Computed values

- gas-phase dissociative ionization e⁻ + GeH2Et2 → GeHEt2 + H⁺ + 2 e⁻: r2SCAN-D4//ωB97X-D3(BJ) (remark: not checked against measurements) thermochemical threshold E_th(0 K) 17.08 eV
- wurtzite Al0.75Sc0.25N alloyed with Ga at 8.33% of the cation sites, stress-free, one quasi-random Al32Sc12Ga4N48 cell, single domain: PBEsol (remark: not checked against measurements) 33 component of the piezoelectric stress tensor e 2.21 C/m², 31 component of the piezoelectric stress tensor e -0.71 C/m², 15 component of the piezoelectric stress tensor e -0.29 C/m², substrate-clamped piezoelectric coefficient (e31,f) -1.91 C/m²
- electron attachment to an isolated ZrF2(NH2) molecule with dissociation into neutral ZrF2 and the NH2⁻ anion: ωB97M-V//ωB97X-D3(BJ) (remark: not checked against measurements; a ground state's spin is unsure) thermochemical threshold E_th(0 K) 3.95 eV
- N on O's site in amorphous In-Ga-Zn oxide (In:Ga:Zn = 3:2:1), at an O site originally bonded to Ga at 1.86 Å, Ga at 1.95 Å, In at 2.15 Å, Fermi level at the conduction band minimum, against ½N2 and ½O2: HISS (remark: a learned potential made the glass; not checked against measurements, and a related check on crystals missed; one site in one model) energy of formation for charge state +1 5.67 eV, energy of formation for charge state -1 3.61 eV
- B3-type Al0.67Sc0.33N with Y at 4.17% cation-site occupancy, stress-free, one quasi-random Al30Sc16Y2N48 cell: HSE06 on r2SCAN+rVV10 geometries (remark: this method missed its lab check) theoretical bandgap (counting any defect levels) 3.83 eV
- a-Al2O3/a-In3GaZn2O8 stack, Al atom (bonded to 5 O at 1.79 to 1.94 Å; 2.3 Å from the defect's centre; 5.5 Å into the amorphous Al2O3 from the interface) at an O vacancy (charge 0; 4.2 Å into the amorphous Al2O3 from the interface) in a stack: PBEsol ΔSCF on HSE06 geometries (remark: atoms' shifts narrowly missed their lab check; one small model of the interface; the frozen core made Al's shifts 12% off in test molecules) Al 2p XPS peak shift toward higher binding energy from the average position inside the amorphous Al2O3 before the defect is introduced -0.02 eV, initial-state part of ΔE_B(Al 2p) w.r.t. the mean E_B of interior sites in amorphous Al2O3 with the defect absent 0.14 eV, Al 2p CLS, screening part (ref. mean line inside defect-free a-Al2O3) -0.16 eV
- adsorbed acetylacetonato complex Ir(C2H4)2(acac) on Ir(111), acac: acetylacetonate: rev-vdW-DF2 shortest Ir(adsorbate)–Ir(surface) bond length 2.76 Å, nearest-neighbour C_ads–Ir_surf distance 2.17 Å, nearest-neighbour O_ads–Ir_surf distance 2.04 Å, r_max(Ir–C), adsorbate-internal bonds 2.18 Å, longest intra-adsorbate C-C bond length 1.52 Å, r_max(Ir–O), adsorbate-internal bonds 2.20 Å
- periodic (110) heterostructure of rutile-structured TiO2 and GeO2, 2 and 2 cation planes in turn, stress-free, space group Pmma, the ideal rutile cell's axes a ≤ b, single domain at 0 K and fixed strain: r2SCAN+rVV10 with PBEsol's Born charges and ε∞ (remark: this method missed its lab check; the soft mode is very sensitive to the pseudopotentials; undoped rutile TiO2 comes out much too soft) smallest principal value of the zero-frequency dielectric tensor 26.3, intermediate principal value of the static permittivity tensor 46.6, largest principal zero-frequency dielectric constant 132
- gas-phase dissociation ZrEt4 → ZrEt3 + C2H5: ωB97M-V//ωB97X-D3(BJ) (remark: not checked against measurements) dissociation energy at 0 K 2.99 eV
- dipalladium silicide (Pd2Si) [#189], missing Si atom: PBEsol + transition-state theory with r2SCAN vibrations (remark: the same calculation in r2SCAN missed its lab check on diffusion in compounds; the vibrations may not be converged with the k-points; a lower path may exist; the crystal distorts easily, so it may depend on the cell; may be far off, as the crystal is nearly unstable) lg D of the defect itself, ⊥ c, 300 °C, D in cm² s⁻¹ -20.7
- monoclinic ZrO2(-111) hydroxylated to 4.5 bridged OH groups/nm², Hf atom (in C6H18HfN3; bonded to 3 N, and to 2 O of the surface) of the adsorbed product of the step O-H* + Hf(NMe2)4 → O-Hf(NMe2)3* + HNMe2, coverage 0.75 per nm²: HSE06 ΔSCF on r2SCAN+rVV10 geometries (remark: not checked against measurements; the product may have lower forms; less sure for a transition metal in a compound) Hf 4f7/2 core-level binding energy shift relative to hafnium bonded to 4 nitrogen atoms in gas-phase tetrakis(dimethylamido)hafnium -0.11 eV
- amorphous sp²-BN, one NH3 molecule, at one cell's lowest site, centred 2.07 Å from the nearest atom of the undisturbed glass, closest contact N to B 1.62 Å: PBE0-D3(BJ) on r2SCAN+rVV10 geometries (remark: not checked against measurements; the glass is a bond-switching model; for the intact gas, which may also react with the glass) ΔE_sol (free gas → dissolved state, negative if exothermic) -1.50 eV
- SiCl(CH3)2(N(CH3)2) + SiH3CH3 product channel of the gas-phase SiCl(CH3)3 + SiH3N(CH3)2 reaction: ωB97M-V//ωB97X-D3(BJ) quantum tunnelling correction factor at 100 °C from the Eckart model for the highest transition state 1, quantum tunnelling correction factor at 200 °C from the Eckart model for the highest transition state 1, quantum tunnelling correction factor at 300 °C from the Eckart model for the highest transition state 1, quantum tunnelling correction factor at 400 °C from the Eckart model for the highest transition state 1
- the gas-phase dissociative ionization e⁻ + InMe2(SiCl3) → InMe2 + SiCl3⁺ + 2 e⁻: B2GP-PLYP-D3(BJ)//ωB97X-D3(BJ) (remark: not checked against measurements) thermochemical threshold E_th(0 K) 10.67 eV
- Cu(111) (clean surface), reaction Ru(dmbd)(CO)3 → Ru(CO)3* + dmbd* (Ru(dmbd)(CO)3 = tricarbonyl(2,3-dimethylbutadiene)ruthenium) at a full inhibitor layer of ethanol (bound by EtOH → C2H5O* + ½ H2; 4.7 per nm²), less one molecule per cell,, 1.48 nm² cell: rev-vdW-DF2//r2SCAN+rVV10 (remark: not checked against measurements; the inhibitors move aside, over an unknown barrier) reaction energy from the separated reactants to the adsorbed products -0.57 eV
- gas-phase reaction Si(CH3)2(N(CH3)2)2 + Si(NH2)(OSiH3)3 → Si(CH3)2(N(CH3)2)(NHSi(OSiH3)3) + HN(CH3)2, second reactant: a molecular model of an amino group on oxide; surface modeled: silicon oxynitride: PBE0-D3(BJ)//ωB97X-D3(BJ) (remark: not checked against measurements) enthalpy change from reactants to products at 298 K -28.6 kJ mol⁻¹
- aqueous cleavage of the Y-O bond of Y(OH)2(H2O)-OSi(OH)3 (a cluster model of a silicate of Y) by acid hydrolysis with H3O⁺, 3 further explicit waters, etchant at 1 mol/L, hydrolysis: ωB97M-V/C-PCM//B3LYP-D4 (remark: this method missed its lab check; includes the metal's uptake of water; the metal may hold too few waters; forms with a further bridge, which can be much lower, were left out) ΔG of the reactant complex vs. separated reactants (25 °C) -134.0 kJ mol⁻¹, ΔG(separated reactants → TS) at 25 °C for Y–O rupture -88.4 kJ mol⁻¹, product-complex free energy at 25 °C, referenced to the free reactants -89.4 kJ mol⁻¹
- Si–C bond cleavage in the SiC or SiCO cluster model Si(OH)3-CH2SiH3 by F⁻ in aqueous solution, 4 further explicit waters, etchant at 1 mol/L, associative path: LC-ωPBE-D3(BJ)/SMD//B3LYP-D4 (remark: this method missed its lab check) ΔG of the reactant complex vs. separated reactants (25 °C) 19.3 kJ mol⁻¹, Gibbs free energy change at 25 °C from the separated reactants to transition state 1 (Si-F bond-forming step) 56.9 kJ mol⁻¹, G(adduct intermediate) − G(separated reactants) at 25 °C 43.1 kJ mol⁻¹, Gibbs free energy of TS2 (Si–C bond cleavage with H transfer) relative to the separated reactants at 25 °C 155.4 kJ mol⁻¹, product-complex free energy at 25 °C, referenced to the free reactants -53.7 kJ mol⁻¹
- splitting of the Si-H bond of the SiGe model compound SiH(GeH3)F-H by the F⁻ anion in water, 3 further explicit waters, etchant at 1 mol/L, associative path: ωB97M-V/C-PCM//B3LYP-D4 (remark: this method missed its lab check; no saddle was found, so a constrained structure stands in for it; in ωB97M-V/SMD it lies below a neighboring minimum, so is no barrier from that side) Gibbs free energy change at 25 °C from the separated reactants to transition state 1 (Si-F bond-forming step) 38.0 kJ mol⁻¹
- an O vacancy near the interface of amorphous Al2O3 on β-Ga2O3(-201), 3.1 Å into the β-Ga2O3 from interface 2, at a site bonded to 3 Ga: HSE06 (remark: one site in one model; this method missed its lab check; includes rebonding) mass-weighted displacement ΔQ between charge states +2 and 0 14.3 amu^½ Å
- a-Ga2O3, Ga atom (bonded to 5 O; 2.41 Å from the defect) at interstitial H (charge -1; as a hydroxyl; nearest metals Ga at 2.4 Å, Ga at 2.4 Å, Ga at 2.8 Å, Ga at 3.0 Å and Ga at 3.3 Å): r2SCAN (remark: not checked against measurements; a learned potential made the glass; metals trap two of the electrons, and in HSE06 such forms are almost never as stable as charge +1; includes a lasting rearrangement of the glass; without the cell's charged background, about 0.2 eV higher per unit of positive charge; with the core hole its sign may differ) ΔE_B(Ga 1s, initial state) with respect to the pristine-film Ga average 0.05 eV, initial-state Ga 1s core-level binding energy shift relative to the same atom in the defect-free structure -0.21 eV
- W(110) (clean surface), tetrakis(dimethylamido)zirconium adsorbed on a full inhibitor layer of aniline (bound by aniline → C6H6N* + ½ H2; 2.0 per nm²), less one molecule per cell,, 1.48 nm² cell, gas at 10 Pa: transition-state theory on rev-vdW-DF2//r2SCAN+rVV10 (remark: not checked against measurements; with estimated vibrations) log10(θ) at adsorption-desorption equilibrium for the intact molecule, 250 °C, reactions ignored 0.0
- hydrogen-terminated silicon (110) with one Si-H bond per top-layer atom, etch step (*Si)(*SiH)2SiH + H2O(g) → (*SiH)2SiH(OH) + *SiH (H2O breaking the Si-Si back bond), 1.25 nm² cell: r2SCAN+rVV10 (remark: its k-points omit Γ, so the gap may be too wide) theoretical initial thin-slab band gap including surface states 2.07 eV, theoretical HOMO–LUMO gap of the thin slab at the transition state, including surface states 1.94 eV, theoretical band gap of the thin slab with adsorbed products, including surface states 2.11 eV
- bare rutile TiO2(110), ordered monolayer of the thiol C12H26S (R-SH → RS* + H*, R = dodecyl, H* on a surface anion), 5.23 molecules per nm², 2 per cell: rev-vdW-DF2 (remark: sensitive to the slab's thickness; not every molecule is bonded to the surface; protons moved, so the layer isn't quite the equation's product) tail gauche bond count 0 per cell, average number of bonds to the surface 0.5 per molecule, S_ads–Ti_surf bond distance 2.39 Å
- amorphous HfO2 with 6.7 OH per nm², reaction O-H* + SiH3Me → O-SiH2Me* + H2 (SiH3Me = methylsilane), 1.19 nm² cell: HSE06-D3(BJ)//r2SCAN+rVV10 (remark: not checked against measurements; one patch of a glass that a learned potential made; other bonds change too) reaction energy from the separated reactants to the adsorbed products -0.79 eV, ΔE_rxn (separated reactants → separated products) -0.69 eV, by-product desorption energy 0.10 eV
- reaction 13/3 AlH3(N(CH3)3)(g) + TiBr4(g) → Al3Ti(s) + 4/3 AlBr3(g) + 13/3 N(CH3)3(g) + 13/2 H2(g): r2SCAN+rVV10//rev-vdW-DF2 (remark: this method missed its lab check, putting depositions too far uphill) electronic energy of reaction -0.62 eV, Gibbs reaction energy at 200 °C, all gases at 1 bar each -4.73 eV, Gibbs reaction energy at 300 °C, all gases at 1 bar each -5.53 eV, Gibbs reaction energy at 400 °C, all gases at 1 bar each -6.33 eV
- gaseous TiHF, name: fluorohydridotitanium: PBE0-D3(BJ)//ωB97X-D3(BJ) (remark: not checked against measurements; a ground state's spin is unsure) adiabatic electron affinity 0.65 eV, VDE (anion) 0.69 eV
- wurtzite GaN with B on 16.7% of the cation sites, (0001) film at +1% biaxial strain, one quasi-random Ga40B8N48 cell: LDA (remark: not checked against measurements) lattice parameter a 3.079 Å, c 4.957 Å
- amorphous InGaZnO4 (cooled at 3 K/ps), 24 In atoms, defect-free, quenched sample 4: HSE06 on r2SCAN geometries (remark: such values missed their lab check, which had only other elements; a learned potential made the glass) mean absolute C_Q(¹¹⁵In) (all sites) 226 MHz, mean indium-115 quadrupolar coupling magnitude C_Q for the 4 atoms with 5 oxygen nearest neighbours 263 MHz, mean indium-115 quadrupolar coupling magnitude C_Q for the 20 atoms with 6 oxygen nearest neighbours 218 MHz
- TiN(100) (clean surface), reaction [C4H9S]* + Ru(dmbd)(CO)3 → [C4H9S]Ru(dmbd)(CO)2* + CO (Ru(dmbd)(CO)3 = tricarbonyl(2,3-dimethylbutadiene)ruthenium) at a full inhibitor layer of butanethiol (bound by BuSH → C4H9S* + ½ H2; 5.6 per nm²), 1.78 nm² cell: r2SCAN+rVV10 (remark: not checked against measurements; from a constrained structure, not a true saddle; its electronic state is in doubt; the reference layer relaxed to a lower form) E_a from the adsorbed state 5.13 eV
- SiBrN(CH3)2* dissociation to N(CH3)2* + SiBr* on Si-terminated TiSi2 (C54) (111): harmonic transition-state theory on r2SCAN+rVV10//rev-vdW-DF2 (remark: the same calculation in rev-vdW-DF2 missed its lab check on barriers; a lower minimum than the products' lies just after the saddle) log10 of the reverse rate coefficient in s⁻¹ per surface site at 300 °C, for unit coverages of the reacting species 8.7
- Ga in place of one Si atom in the top plane of the Si-terminated hexagonal MoSi2(10-11) surface: rev-vdW-DF2 vertical offset of Ga above the highest atoms of the clean substrate 0.28 Å, deviation of the gallium atom from the regular lattice position 0.34 Å, shortest Ga–Si distance 2.63 Å, shortest Ga–Mo distance 2.76 Å, atoms-in-molecules (AIM) charge of gallium 0.14 e, maximum host-atom displacement 0.12 Å